First-principles data

According to r2SCAN meta-GGA, the (001) face of tetragonal yttrium indium oxide (Y6In3O2) (space group I4/mmm, No. 139) has a work function φ of 3.16 eV.

According to r2SCAN meta-GGA, the (0001) surface of ZrPd3In2 (space group P-3m1) has a work function φ of 4.60 eV.

According to r2SCAN meta-GGA, orthorhombic La2Ni2Au intermetallic (space group Cmmm, No. 65) has a smallest principal value of the phonon-limited resistivity tensor at 300 K of 31.88 uOhm cm.

At the r2SCAN meta-GGA level, monoclinic magnesium manganese oxide (MgMn6O12) (space group Cc, No. 9) shows a compression modulus of 126 GPa.

According to r2SCAN meta-GGA, InAsTe3 (space group P21/c) has a ΔHf of -0.14 eV atom⁻¹.

According to PBE0, trigonal lithium hexafluoroplumbate(IV) (Li2PbF6) (space group P-31m, No. 162) (remark: without LO-TO splitting) has a highest phonon wavenumber at q = 0 (without LO–TO splitting) of 531 cm^-1.

At the r2SCAN+rVV10 level, the (001) face of tetragonal potassium lead sulfide (KPb4S5) (space group I4/m, No. 87) shows a specific surface energy of 0.32 J/m².

According to r2SCAN meta-GGA, rhombohedral Ca2Pd3Al intermetallic (space group R-3m, No. 166) has a ΔHf of -0.82 eV atom⁻¹.

According to r2SCAN meta-GGA, tetragonal barium tantalum niobium oxide (Ba2TaNb4O9) (space group P4/mmm, No. 123) has a root-mean-square Fermi speed ⟨v_F²⟩^(1/2) of 5.92 10⁵ m/s, a plasma frequency ωp along a of 3.69 eV, a plasma energy along the b direction of 3.69 eV and an unscreened plasma frequency along c of 0.87 eV.

According to r2SCAN+rVV10, In3Te2 (space group P-3m1) has a compression modulus of 28 GPa.

According to r2SCAN+rVV10, tetragonal neodymium antimonide (Nd2Sb) (space group I4/mmm, No. 139) (remark: 4f moments left out) has a net spin moment of 0.24 μB per atom.

At the r2SCAN meta-GGA level, cubic BaCd intermetallic (space group Pm-3m, No. 221) shows a net spin moment of 0.00 μB per atom.

At the r2SCAN, from the Fermi surface level, LaNb2O6 (space group C2/m) shows an average plasma frequency of 2.19 eV.

At the r2SCAN+rVV10 level, rhombohedral Ge5Te6 (space group R-3m, No. 166) shows a r2SCAN isotope effect P = (κ_pure − κ_nat)/κ_nat on the lattice thermal conductivity at 300 K of 1.2 %.

According to B3LYP, monoclinic zinc hafnium oxide (Zn2HfO4) (space group C2/m, No. 12) has a net spin moment of 0.00 μB per atom.

At the r2SCAN meta-GGA level, the (11-23) face of hexagonal MoCo3 intermetallic (space group P-6m2, No. 187) shows a work function φ of 4.19 eV.

According to r2SCAN+rVV10, hexagonal CaScSbTe (space group P6_3mc, No. 186) has a density of 4.83 g/cm³, an energy relative to competing phases of 99 meV atom⁻¹ and an atomization energy per atom of 4.36 eV atom⁻¹.

According to r2SCAN meta-GGA, the (010) face of orthorhombic MgPd2 intermetallic (space group Pnma, No. 62) has a work function φ of 4.25 eV.

Measurements on GeSe2 (amorphous) find a shear modulus of 11 GPa and a Young's modulus of 27.5 GPa. According to r2SCAN+rVV10, rhombohedral germanium(IV) selenide (GeSe2) (space group R-3m, No. 166) has a shear modulus of elasticity of 23 GPa and a Young's modulus of 57 GPa.

According to DFT (PBEsol), the (010) surface of Ba3Au2Sn3 (space group Cmcm) has a work function φ of 2.39 eV.

According to r2SCAN meta-GGA, tetragonal ordered AgIn0.5Ga0.5Te2 (space group I-4, No. 82) has a largest eigenvalue of κ_lat (r2SCAN, phonon BTE, T = 300 K) of 1.68 W/(m·K).

At the r2SCAN+rVV10 level, tetragonal ordered In0.5Ga0.5Bi (space group I-42d, No. 122) shows a luminous transmittance in daylight (10 nm film) of 34 %, a Q_LSP (−ε′/ε″) at 633 nm of 0.00, a reflectivity at 633 nm of 41 %, a reflectance contrast between polarisations at 633 nm of 0 points, an imaginary part of the interband dielectric function averaged over 800–2500 nm of 18.2 and a mean absorption cross section per unit volume of a small sphere in water at wavelengths from 700 to 1350 nm of 4.7 μm² per μm³.

At the r2SCAN meta-GGA level, orthorhombic yttrium gallium oxide (Y3GaO6) (space group Cmc2_1, No. 36) shows a BTE-calculated LTC along the a axis at 300 K using r2SCAN of 5.61 W/(m·K), a phonon thermal conductivity along b at 300 K from r²SCAN Boltzmann transport calculations of 4.38 W/(m·K), a κph ∥ c (300 K, BTE, r2SCAN) of 7.27 W/(m·K), a MFP below which phonons contribute 50% of κ_lat at 300 K (r²SCAN, BTE) of 51.3 nm, an isotopically pure average lattice thermal conductivity at 300 K (r2SCAN, BTE) of 5.76 W/(m·K) and a proportion of heat-carrying phonon scattering due to four-phonon interactions in an r2SCAN BTE calculation at 300 K of 4.3 %.

At the phonons alone in r2SCAN, at 300 K level, Y4Mg3Rh2 (space group P2/m) shows a r2SCAN electron mean free path at 300 K, including any spin-orbit correction of 4.0 nm and a phonon-limited electrical resistivity at 300 K (r2SCAN, including any spin-orbit correction) of 50.11 uOhm cm.